Crystal & Symmetry & Case & Theory & Remark & Result \\
\hline
polar orthorhombic (Pca21) HfO2 with Ti on 6.25% of the cation sites & - & (001) film at -2% biaxial strain, one quasi-random Hf30Ti2O64 cell & r²SCAN+rVV10 & - & average transverse effective charge Z*$_{T}$ of Ti 5.17 e; average transverse effective charge Z*$_{T}$ of Hf 5.24 e; average transverse effective charge Z*$_{T}$ of O -2.62 e \\
neutral Y atom interacting with a neutral Os atom in vacuum & - & lowest electronic state found, spin-unrestricted & scalar-relativistic r²SCAN & spin-contaminated, so the true ground state's may differ & number of excess majority-spin electrons at a distance of 0.35 Å 1 \\
tBuNH2 adsorbed on bare Ir(111) & - & coverage 0.98 per nm², intact & vdW-DF2 & - & minimum N-Ir distance between adsorbate N and surface Ir 2.29 Å \\
beta-Si3N4 & P63/m & interstitial Pt, charge -1, spin 1/2, about C3h symmetry, nucleus: N with 3 Si at 1.74 to 1.77 Å, 2.55 Å from the atom with the most spin, mean of 3 alike & r²SCAN on HSE06 geometries & this charge is never the stable one & quadrupolar coupling constant C$_{Q}$ for nitrogen-14 -1.59 MHz; local spin population from Voronoi analysis 0.084 electrons \\
amorphous InGaO_x (In/Ga = 1/2) & - & O atom (bonded to 1 In and 2 Ga; 3.66 Å from the defect) at an O vacancy holding one H (charge +1; as H on metal; the missing O was bonded to 1 In and 3 Ga; nearest metals Ga at 2.1 Å, Ga at 2.1 Å, In at 2.2 Å, Ga at 2.4 Å and Ga at 3.2 Å) & LAK on r²SCAN geometries & such values missed their lab check; a learned potential made the glass & C_Q(¹⁷O) 4.10 MHz \\
gas-phase reaction WF6 + Si(OH)(CH3)(OSiH3)2 → W(OSi(CH3)(OSiH3)2)F5 + HF & - & second reactant: a molecular model of a silanol beside a methyl; surface modeled: a low-k organosilicate & transition-state theory with Eckart tunneling on r²SCAN-D4//ωB97X-D3(BJ) & not checked against measurements & log10 rate constant (cm3 molecule-1 s-1, 100 °C, high-P limit) -22.2; log10 rate constant (cm3 molecule-1 s-1, 200 °C, high-P limit) -20.9; log10 rate constant (cm3 molecule-1 s-1, 300 °C, high-P limit) -20.1; log10 rate constant (cm3 molecule-1 s-1, 400 °C, high-P limit) -19.5 \\
gaseous WSCl3 & - & name: trichlorosulfidotungsten & ωB97X-D3(BJ) & - & ZPE correction 0.148 eV; lowest vibrational frequency in the harmonic approximation 74 cm⁻¹; highest harmonic frequency 603 cm⁻¹ \\
gas-phase reaction S(OEt)2 → SH(OEt) + MeCHO & - & - & ωB97M-V//PBE0-D3(BJ) & not checked against measurements & ΔH^‡(298 K), single step 228.3 kJ mol⁻¹; activation Gibbs energy ΔG‡ at 298 K and 1 bar for a single step 230 kJ mol⁻¹; activation Gibbs energy ΔG‡ at 500 K and 1 bar for a single step 230 kJ mol⁻¹; activation Gibbs energy ΔG‡ at 700 K and 1 bar for a single step 230 kJ mol⁻¹ \\
first transition state in the aqueous cleavage of the Si-O bond of Si(OH)3-OH by HF2⁻ & - & 1 further explicit water, etchant at 1 mol/L, associative path; at this point: Si-F forms & ωB97M-V/SMD//B3LYP-D4 & - & Si-O Wiberg bond order (bond to the leaving group) 0.63; IAO partial charge of the central Si 1.91 e; q$_{IAO}$(leaving O) -0.91 e; Wiberg index of the developing Si···F bond 0.25 \\
interstitial H near the interface of HfO2/SiO2 on Si0.75Ge0.25(001) strained to Si & - & 1.6 Å into the amorphous SiO2 from interface 1, the upper (001) face of Si0.75Ge0.25 against SiO2, bonded to 1 O at charge +1, bonded to 1 Si at charge -1, Fermi level at the VBM of Si0.75Ge0.25, against H2 molecules & HISS & one site in one model; a lower state of another sort isn't counted; not checked against measurements & defect formation energy in charge state 0 2.40 eV \\
surface reaction TaF$_{5}$_ads + Al_ads → TaF$_{4}$_ads + AlF_ads on Al-terminated Al$_{3}$Ta(110) & - & - & rev-vdW-DF2 & - & Ta-F bond length in the transition state (breaking bond) 2.79 Å; length of the forming F-Al bond in the transition state 2.54 Å; ν$_{imag}$ of the transition state (magnitude, slab frozen) 125 cm⁻¹; net Bader charge of the adsorbate at the transition state -1.81 e; zero-point energy correction to the forward activation energy -0.02 eV \\
one Au atom adsorbed on 2% biaxially tensile-strained free-standing pristine graphene & - & - & r²SCAN+rVV10 & this method missed its lab check & −ΔE$_{ads}$ at the most stable site, relative to the free atom 0.54 eV; E$_{TS}$ − E$_{free}$ atom for penetration through the sheet 9.77 eV; energy change on moving one Au atom from the bulk to its most stable site 3.27 eV; energy relative to bulk Au at the transition state for passing through 13.58 eV \\
BHOC(CH$_{3}$)(CHC(CH$_{3}$)(O))* → acac* + BH* on Co(0001) & - & acac: acetylacetonate & harmonic transition-state theory on rev-vdW-DF2 & this method missed its lab check on barriers & log10 k$_{f}$(200 °C) in s⁻¹ 1.3; log10 k$_{f}$(300 °C) in s⁻¹ 3.4; log10 k$_{f}$(400 °C) in s⁻¹ 4.9; log10 of the reverse reaction rate per site in s⁻¹ at unit coverages and 300 °C 7.7 \\
amorphous In-Ga-Zn-O (In:Ga:Zn = 1:1:4) & - & O atom (bonded to 1 In, 1 Ga and 1 Zn; 3.09 Å from the defect) at an O vacancy (charge 0; the missing O was bonded to 1 Ga and 2 Zn; nearest metals Zn at 1.5 Å, Ga at 1.6 Å, Zn at 1.8 Å, Zn at 3.4 Å and In at 3.6 Å) & LAK on r²SCAN geometries & such values missed their lab check; a learned potential made the glass & C_Q(¹⁷O) -3.84 MHz \\
Se vacancy filled by NH in a freestanding 2H-MoSe$_{2}$ monolayer & - & - & HSE & a lower bound, as the guest's own compounds aren't counted; not checked against measurements & formation energy in the neutral charge state in the Mo-rich limit, with N and H referenced to gas-phase N$_{2}$ and H$_{2}$, respectively -0.97 eV; formation energy in the neutral charge state in the Se-rich limit, with N and H referenced to gas-phase N$_{2}$ and H$_{2}$, respectively 0.19 eV \\
SiO2 on Si(001) under 1.5% biaxial tension & - & Si dangling bond (backed by three Si, a model of the Pb1 centre) near the interface, 1.1 Å into the Si from interface 1, Fermi level at the VBM of Si, against H2 molecules & HISS & one site in one model; not checked against measurements & formation energy relative to the H-passivated site (q = +1) 1.02 eV; formation energy relative to the H-passivated site (q = 0) 1.15 eV; formation energy relative to the H-passivated site (q = -1) 2.50 eV \\